DFT results

tetragonal FeCu3 (space group P4/mmm)
functional: r2SCAN+rVV10
remark: doubtful: it includes the strain energy of another functional's geometry
formation energy: 0.2 eV atom⁻¹

orthorhombic Ag2PbGeO4 (space group Ama2)
functional: optB88-vdW
remark: doubtful: it includes the strain energy of another functional's geometry
formation energy: -1.1 eV atom⁻¹

trigonal CrSi4NbN6 (space group P-3m1)
functional: PET-OMat-S (machine-learned potential)
formation energy: -0.3 eV atom⁻¹

C15 TiCo2
functional: PBEsol
formation energy: -0.4 eV atom⁻¹

tetragonal PbTiO3 (space group P4mm)
functional: r2SCAN
remark: doubtful: it includes the strain energy of another functional's geometry
formation energy: -2.6 eV atom⁻¹
measured: formation enthalpy -1198.7 kJ/mol (macedonite, 298.15 K)

Rb3Ca2Cl7 (space group I4/mmm)
functional: LDA
remark: doubtful: it includes the strain energy of another functional's geometry
formation energy: -2.5 eV atom⁻¹

RuAl2 (space group Fddd)
functional: PBE
formation energy: -0.7 eV atom⁻¹

tetragonal Ba2Pd4PSi3 (space group P4mm)
functional: PET-OMat-S (machine-learned potential)
formation energy: -0.7 eV atom⁻¹

Pb3SSe2 (space group P-3m1)
functional: PBEsol
formation energy: -0.5 eV atom⁻¹

rhombohedral In2Ga2Sb3F3 (space group R3)
functional: LDA
formation energy: -0.9 eV atom⁻¹

tetragonal Sc2ZnPb (space group P4/mmm)
functional: TPSS
remark: doubtful: it includes the strain energy of another functional's geometry
formation energy: -0.3 eV atom⁻¹

orthorhombic CdMnTe2 (space group Pmn2_1)
functional: PBE
remark: not the ground state
formation energy: -0.3 eV atom⁻¹

In3Cu5O4 (space group Pm)
functional: SevenNet-l3i5 (machine-learned potential)
remark: doubtful: it relaxed to a cell whose proportions differ from the given one's by over 8%
formation energy: -0.5 eV atom⁻¹

monoclinic Na2NiO2 (space group P2_1/m)
functional: PBEsol
formation energy: -1.2 eV atom⁻¹

MoSn3S8 (space group Pm)
functional: r2SCAN
remark: doubtful: it includes the strain energy of another functional's geometry
formation energy: -0.5 eV atom⁻¹

rhombohedral Y3Sc4N7 (space group R-3m), ordered R-3m structure with 29% unlike-atom pairs
functional: LDA
remark: doubtful: it includes the strain energy of another functional's geometry
formation energy: -2.4 eV atom⁻¹

orthorhombic FePt2Ni9 (space group Cmmm)
functional: LAK
remark: doubtful: it includes the strain energy of another functional's geometry
formation energy: -0.1 eV atom⁻¹

orthorhombic NaMn4SbO7 (space group Cmc2_1)
functional: PBE+U
formation energy: -1.9 eV atom⁻¹

ZnSnSeTe (space group P-6m2)
functional: LDA
remark: doubtful: it relaxed to a cell whose proportions differ from the given one's by over 8%
formation energy: 0.0 eV atom⁻¹

trigonal CaCdZnSe3 (space group P3m1)
functional: AM05
remark: doubtful: it includes the strain energy of another functional's geometry
formation energy: -0.9 eV atom⁻¹

α-Ga2O3
functional: revPBE
remark: doubtful: it includes the strain energy of another functional's geometry
formation energy: -1.6 eV atom⁻¹
measured: Ga2O3 (C2/m): formation enthalpy -1089 kJ/mol (298.15 K)

monoclinic AlScTa2O8 (space group P2)
functional: PBE
remark: doubtful: it includes the strain energy of another functional's geometry
formation energy: -3.1 eV atom⁻¹

B2 NiGa (space group Pm-3m)
functional: LDA
remark: doubtful: it includes the strain energy of another functional's geometry
formation energy: -0.4 eV atom⁻¹
measured: formation enthalpy -91 kJ/mol (B2)

rhombohedral KIO3 (space group R3m), relaxed from R3m
functional: r2SCAN
remark: doubtful
formation energy: -1.1 eV atom⁻¹
measured: KIO3 (P1): formation enthalpy -501.4 kJ/mol (298 K)

Sc2AlN3 (space group I-4m2)
functional: PBEsol
formation energy: -1.5 eV atom⁻¹

Sb4S3Se3 (space group P2/m)
functional: PBE+D3(BJ)
formation energy: -0.3 eV atom⁻¹

tetragonal InAgZr2O6 (space group I-42m)
functional: r2SCAN
formation energy: -2.6 eV atom⁻¹

trigonal ZrSnS3Se (space group P3m1)
functional: rev-vdW-DF2
formation energy: -1.0 eV atom⁻¹

hexagonal NaCuSn (space group P6_3/mmc)
functional: TPSS
remark: doubtful: it includes the strain energy of another functional's geometry
formation energy: 0.0 eV atom⁻¹

orthorhombic VWO5 (space group Pmn2_1)
functional: LAK
remark: doubtful: it includes the strain energy of another functional's geometry
formation energy: -2.5 eV atom⁻¹

cubic Cr4GeS8 (space group F-43m)
functional: PBE
remark: doubtful: the run may have ended in a false, metastable or unconverged electronic or spin state
formation energy: -0.6 eV atom⁻¹

PbCa2F6 (space group P-3m1)
functional: PBEsol
formation energy: -3.4 eV atom⁻¹